DFT results

AlN, aluminum-site calcium neighboring aluminum-site calcium, charge -1, spin 1/2, about Cs symmetry, nucleus: Al with 4 N at 1.87 to 1.90 Å, 4.5 Å from the atom with the most spin, mean of 2 alike
functional: r2SCAN on HSE06 geometries
Voronoi spin population of the atom: 0.004 electrons

GaAs, gallium on the arsenic site neighboring arsenic-site silicon, charge 0, spin 1/2, about C1 symmetry, nucleus: Ga with 3 As at 2.43 to 2.47 Å and 1 Ga at 2.52 Å, 2.52 Å from the atom with the most spin
functional: HSE06
remark: sensitive to the k-mesh
Voronoi spin population of the atom: 0.156 electrons
net s-electron spin within the atom's projector augmented-wave sphere: 0.015 electrons
spin-up minus spin-down p occupation in the atom's PAW sphere: 0.122 electrons
d contribution to the site's PAW-sphere spin magnetisation: 0.012 electrons

monoclinic HfO₂, hafnium-site titanium neighboring nitrogen in an interstitial position, charge 0, spin 1/2, about C1 symmetry, nucleus: Ti with 7 O at 1.94 to 2.54 Å and 1 N at 2.04 Å, part of the defect, 2.04 Å from the atom with the most spin
functional: HSE06
remark: this charge is never the stable one
Voronoi spin population of the atom: -0.044 electrons
net s-electron spin within the atom's projector augmented-wave sphere: -0.001 electrons
spin-up minus spin-down p occupation in the atom's PAW sphere: -0.002 electrons
d contribution to the site's PAW-sphere spin magnetisation: -0.045 electrons

hexagonal La₂O₃ (space group #164), lanthanum-site zinc, charge 0, spin 1/2, about Cs symmetry, nucleus: La with 7 O at 2.31 to 2.70 Å, 2.7 Å from the atom with the most spin
functional: HSE06
remark: a lower, rearranged state exists
Voronoi spin population of the atom: 0.011 electrons
net s-electron spin within the atom's projector augmented-wave sphere: 0.001 electrons
spin-up minus spin-down p occupation in the atom's PAW sphere: 0.009 electrons
d contribution to the site's PAW-sphere spin magnetisation: -0.002 electrons
f-projected spin magnetization within the atom's PAW sphere: 0.003 electrons

4H-SiC, silicon-site scandium neighboring fluorine in an interstitial position, 4H polytype, charge +1, spin 1/2, on the quasi-cubic site of Si, about Cs symmetry, nucleus: Si with 4 C at 1.86 to 1.89 Å, 4.47 Å from the atom with the most spin, mean of 2 alike
functional: DD-PBE0 on HSE06 geometries
Voronoi spin population of the atom: 0.010 electrons

Si, substitutional bismuth neighboring substitutional selenium, charge 0, spin 1/2, about C3v symmetry, nucleus: Bi with 3 Si at 2.62 to 2.63 Å and 1 Se at 3.16 Å, part of the defect, 3.86 Å from the atom with the most spin
functional: PBEsol on HSE06 geometries
remark: probably depends on the cell's size
Voronoi spin population of the atom: 0.007 electrons

zinc-blende Si₀.₅Ge₀.₅ (space group #216), vanadium in an interstitial position, an ordered alloy, charge 0, spin 1/2, about C3v symmetry, nucleus: Si with 4 Ge at 2.38 to 2.42 Å and 1 V at 2.53 Å, 2.53 Å from the atom with the most spin
functional: r2SCAN on HSE06 geometries
remark: the ground state is unsure
Voronoi spin population of the atom: 0.002 electrons

Si2N2O (space group Cmc21), C on N's site next to P on Si's site, charge -1, spin 1/2, about C1 symmetry, nucleus: Si with 1 O at 1.63 Å and 3 N at 1.73 to 1.75 Å, 2.99 Å from the atom with the most spin
functional: DD-PBE0 on HSE06 geometries
remark: this charge is never the stable one
Voronoi spin population of the atom: 0.005 electrons

cubic Y₂O₃ (space group #206), yttrium-site iron, charge +1, spin 2, on the Y site with 6 O at a mean 2.28 Å, about Ci symmetry, nucleus: Y with 6 O at 2.25 to 2.43 Å, 3.48 Å from the atom with the most spin, mean of 2 alike
functional: HSE06
Voronoi spin population of the atom: 0.002 electrons
net s-electron spin within the atom's projector augmented-wave sphere: 0.001 electrons
spin-up minus spin-down p occupation in the atom's PAW sphere: 0.003 electrons
d contribution to the site's PAW-sphere spin magnetisation: 0.001 electrons

beta-Ga₂O₃, gallium-site zinc neighboring hydrogen in an interstitial position, charge +1, spin 1/2, on the Ga site with 4 O at a mean 1.84 Å, about C1 symmetry, nucleus: Ga with 6 O at 1.92 to 2.06 Å, 2.04 Å from the atom with the most spin
functional: HSE06
Voronoi spin population of the atom: -0.006 electrons
net s-electron spin within the atom's projector augmented-wave sphere: -0.003 electrons
spin-up minus spin-down p occupation in the atom's PAW sphere: -0.005 electrons

cubic C (space group #227), substitutional magnesium neighboring a monovacancy, charge -3, spin 1/2, about Ci symmetry, nucleus: C with 4 C at 1.53 to 1.55 Å, 2.43 Å from the atom with the most spin, mean of 2 alike
functional: r2SCAN on HSE06 geometries
Voronoi spin population of the atom: 0.013 electrons

monoclinic ZrO₂ (space group #14), oxygen-site nitrogen neighboring zirconium-site niobium, charge +1, spin 1/2, on the O site with 3 Zr at a mean 2.09 Å, about C1 symmetry, nucleus: Zr with 6 O at 2.06 to 2.25 Å and 1 N at 2.19 Å, 2.19 Å from the atom with the most spin
functional: HSE06
remark: this charge is never the stable one
Voronoi spin population of the atom: 0.001 electrons
net s-electron spin within the atom's projector augmented-wave sphere: -0.002 electrons
d contribution to the site's PAW-sphere spin magnetisation: -0.003 electrons
f-projected spin magnetization within the atom's PAW sphere: 0.001 electrons

low quartz (SiO₂), silicon-site hafnium neighboring copper in an interstitial position, charge 0, spin 1/2, about C1 symmetry, nucleus: Si with 4 O at 1.59 to 1.62 Å, 4.72 Å from the atom with the most spin
functional: DD-PBE0 on HSE06 geometries
remark: this charge is never the stable one
Voronoi spin population of the atom: 0.001 electrons

rutile (TiO₂), titanium-site nickel, charge -2, spin 1, about D2h symmetry, nucleus: Ti with 6 O at 1.87 to 2.00 Å, 3.54 Å from the atom with the most spin, mean of 4 alike
functional: PBEsol on HSE06 geometries
Voronoi spin population of the atom: 0.017 electrons

Ge, substitutional indium neighboring substitutional nitrogen, at the measured lattice, charge -1, spin 1/2, about C3v symmetry, nucleus: Ge with 1 N at 2.06 Å and 3 Ge at 2.49 to 2.51 Å, with the most spin, mean of 3 alike
functional: r2SCAN on HSE06 geometries
remark: the cell is far too small for this state; sensitive to the k-mesh
Voronoi spin population of the atom: 0.072 electrons

wurtzite GaN (space group P63mc), Hg on Ga's site, charge 0, spin 1/2, about Cs symmetry, nucleus: Hg with 4 N at 2.17 to 2.32 Å, part of the defect, 2.32 Å from the atom with the most spin
functional: DD-PBE0 on HSE06 geometries
Voronoi spin population of the atom: 0.079 electrons